Simulation summary

With DFT (PBE), we obtain for LiGaF4 in R-3m a unit cell dimension a of 3.693 Å, a unit cell dimension c of 16.07 Å, a volumetric mass density of 4.006 g/cm³ and an average nearest-neighbor distance ⟨d_NN⟩ of 2.018 Å.

Calculations on Pd5PtGe3 in Amm2, no. 38 (-3% biaxial strain in the (001) plane) with DFT (PBEsol) yield a unit cell dimension a of 3.381 Å, a length of lattice vector b of 11.17 Å, a unit cell dimension c of 6.970 Å, a volumetric mass density of 11.93 g/cm³, an average nearest-neighbor distance ⟨d_NN⟩ of 2.485 Å and a minimum first-shell distance around Ge of 2.434 Å.